First-principles data

layer of adsorbed NH on silicon-terminated CoSi<sub>2</sub> (111), A = 1.12 nm² by rev-vdW-DF2 (remark: not checked against measurements; the surface itself rearranges; lies above a mixture of thinner and denser layers in rev-vdW-DF2) => mean formation energy per adsorbate at 5.4 per nm², against NH<sub>3</sub>(g) and H<sub>2</sub>(g) 0.03 eV, mean formation energy per adsorbate at 8.1 per nm², against NH<sub>3</sub>(g) and H<sub>2</sub>(g) 0.01 eV, mean formation energy per adsorbate at 14.3 per nm², against NH<sub>3</sub>(g) and H<sub>2</sub>(g) 0.17 eV
intermediate in the aqueous cleavage of the Ga-P bond of Ga(OH)2(H2O)-PH2 (a cluster model of GaP) by water (helped by NH3), 3 further explicit waters, etchant at 1 mol/L, hydrolysis; at this point: with the bond whole and no new group other than water on the metal by ωB97M-V/SMD//B3LYP-D4 => Ga(central)–P(leaving) Wiberg index 0.38, intrinsic atomic orbital partial charge on the central gallium atom 1.22 e, IAO atomic charge on the departing P atom 0.21 e
α-alumina, W<sub>Al</sub>, defect charge +3, conc. 1E20 cm-3, w/o free-carrier scattering, directional avg. by PBEsol (partly with r2SCAN force constants) + T-matrix and Boltzmann transport (remark: the same calculation in r2SCAN missed its lab check on dopants that give free carriers; the defect's scattering is probably a little low) => k<sub>L</sub> (T = 300 K, boundary scattering length 20 nm) 9.42 W m-1 K-1, k<sub>L</sub> (T = 300 K, boundary scattering length 100 nm) 13.5 W m-1 K-1, k<sub>L</sub> (T = 300 K, boundary scattering length 1000 nm) 18.2 W m-1 K-1
ordered Hf<sub>0.5</sub>Zr<sub>0.5</sub>O<sub>2</sub> (No. 7), F<sub>O</sub>–C<sub>O</sub> pair, polar orthorhombic phase, Hf and Zr in alternate (001) planes, charge -3, on the O site with 2 Hf at 2.12 to 2.24 Å and 2 Zr at 2.15 to 2.26 Å and the O site with 2 Hf at 2.04 to 2.13 Å and 1 Zr at 2.17 Å, atom: Hf with 5 O at 2.08 to 2.28 Å, 1 C at 2.11 Å and 1 F at 2.43 Å, 2.1 Å from the defect by r2SCAN ΔSCF (remark: such values missed their lab check, which had only other elements; the frozen core may make Hf's shifts 10 to 20% too large) => Hf 4f BE shift vs. pristine crystal -1.18 eV, initial-state Hf 4f binding-energy shift with respect to the pristine crystal -0.84 eV, screening contribution to the Hf 4f binding-energy shift with respect to the pristine crystal -0.34 eV
amorphous 1:2:1 indium-gallium-zinc oxide, Zn atom (with a share of the trapped electrons; neighbours O at 2.00, 2.02 and 2.14 Å; nearest metal Ga at 2.45 Å; 2.73 Å from the defect) at interstitial H (charge -1; as a hydroxyl; nearest metals Ga at 2.5 Å, Ga at 2.6 Å, Ga at 2.6 Å, Ga at 2.6 Å and In at 2.6 Å) by r2SCAN ΔSCF (remark: not checked against measurements; a learned potential made the glass; metals trap two of the electrons, and in HSE06 such forms are almost never as stable as charge +1; without the cell's charged background, about 0.2 eV higher per unit of positive charge) => Zn 2p XPS binding energy shift vs. the mean over Zn atoms in the defect-free film -0.30 eV
zinc-blende Ge<sub>0.5</sub>Si<sub>0.5</sub> (No. 216), Re<sub>Si</sub>, ordered cell, defect charge -1, defect density 1e20 cm⁻³, relaxation time approximation at 300 K, scattering by free carriers not included by PBEsol (partly with r2SCAN force constants) + T-matrix and Boltzmann transport (remark: the same calculation in r2SCAN missed its lab check on dopants that give free carriers; the real, disordered material conducts heat much less well) => cut-off frequency below which phonon modes account for 50% of the lattice heat conduction 1.3 THz, phonon mean free path Λ corresponding to a normalized cumulative thermal conductivity of 50% 270 nm
anatase TiO2 (I41/amd), interstitial F by r²SCAN => QTAIM charge of the F atom with the defect in the -1 charge state -0.73 e
Si<sub>28</sub>B<sub>24</sub>N<sub>54</sub>C<sub>8</sub>H<sub>10</sub> model of amorphous SiBCN with 8 at.% hydrogen, reaction B-N + NH3 → B-NH2 + H-N of one molecule with one B-N bond, one bond selected for low product energy, r = 1.51 Å, CN(attacked B) = 3 N, CN(leaving N) = 1 B + 2 Si, angles to the bond at the leaving atom 96° and 105° by r2SCAN+rVV10 (remark: the glass is a bond-switching model; other bonds change too; this glass's gap and easiest reactions may be those of defects; the search may have missed a lower form) => transition-state ΔZPE with respect to the free molecule and the bare glass 0.05 eV
amorphous 1:4:1 indium-gallium-zinc oxide, random atom, defect-free by HSE06 ΔSCF on r2SCAN geometries (remark: not checked against measurements; a learned potential made the glass) => 1-sigma scatter of the zinc 2p core-electron binding energy shift (ΔCEBE) across 4 sites 0.30 eV
pristine Cu<sub>2</sub>O(111), ordered monolayer of the carboxylic acid C12H24O2 (R-COOH → RCOO* + H*, R = undecyl, H* on a surface anion) by optB88-vdW on rev-vdW-DF2 geometries (remark: this kind of calculation missed its lab check; a non-stoichiometric surface may be more stable; at one density or more, not every molecule is bonded to the surface; at one density or more, protons moved, so the layer isn't quite the equation's product; at one density or more, includes a rearrangement of the surface) => most favorable packing density by energy per molecule (3.23 or 4.84) 3.23 molecules/nm²
hydroxylated α-cristobalite SiO<sub>2</sub>(101) (single silanols, 4.9 OH/nm²), Al atom (bonded to 3 C, and to O of the surface) of intact adsorbed AlMe3, surface coverage 0.61 nm⁻² by r2SCAN ΔSCF on r2SCAN+rVV10 geometries (remark: not checked against measurements) => Al 2p3/2 XPS binding energy relative to that of Al with 3 C neighbours in trimethylaluminium vapour -1.32 eV, initial-state part of the Al 2p3/2 shift (relative to Al bonded to 3 C in gaseous AlMe3) -0.47 eV, final-state (screening) part of the Al 2p3/2 shift (relative to Al bonded to 3 C in gaseous AlMe3) -0.85 eV
OH/H-terminated AlN(10-10) (one OH on each top-layer Al, one H on each top-layer N), Hf atom (in C6H18HfN3; bonded to 3 N, and to 2 O of the surface) of the adsorbed product of the step O-H* + Hf(NMe2)4 → O-Hf(NMe2)3* + HNMe2, surface coverage 1.08 nm⁻² by r2SCAN ΔSCF on r2SCAN+rVV10 geometries (remark: its lab check passed, but had no case like this; the surface is metastable, as it has a lower form; its calibration, in a metal, may not carry over; the product may have lower forms; less sure for a transition metal in a compound) => Hf 4f7/2 BE (vs. E<sub>vac</sub> of the adsorbate-free surface, one-point calibration to experiment) 19.72 eV